Nb2O5 with an amorphous structure, one H2O molecule, energetically preferred site in one glass model, centered 2.34 Å from the nearest atom of the unperturbed network, closest approach H–O at 1.72 Å, guest at rest; r²SCAN+rVV10 (remark: a learned potential made the glass; for the intact gas, which may also react with the glass); rigid-host harmonic frequency ω of guest mode 7 (in descending order of frequency): 450 1/cm; rigid-host harmonic frequency ω of guest mode 8 (in descending order of frequency): 220 1/cm; rigid-host harmonic frequency ω of guest mode 9 (in descending order of frequency): 140 1/cm